crystal, symmetry, system, theory, result
Rh₂Co₃Ni, "C2/m, #12", +2% uniaxial strain parallel to [001], DFT (PBEsol), volume per atom 12 Å³ per atom
BaSrPF, "P4/nmm, #129", -, DFT (PBEsol), volume per atom 27 Å³ per atom
Hf₂SnS₃Te₃, "P3m1, #156", -, r²SCAN+rVV10, lowest optical phonon frequency at Γ (imaginary shown as negative) 16.85 cm-1
TaMo, "Cmmm, #65", -, r2SCAN meta-GGA, polycrystalline transverse sound velocity 2.403 km/s; Debye temperature derived from elastic moduli 314.4 K